tetragonal Rh2TiIn (I4/mmm, tetragonal) by DFT (r2SCAN) → bulk elastic modulus 196 GPa
orthorhombic Ru7RhGe12 (P21212, orthorhombic) by DFT (r2SCAN) → bulk elastic modulus 181 GPa
shandite Co3InSnS2 by DFT (r2SCAN) → bulk elastic modulus 114 GPa
Li2Ni2Mo3O12 (Pnma) by r²SCAN+U → bulk elastic modulus 69 GPa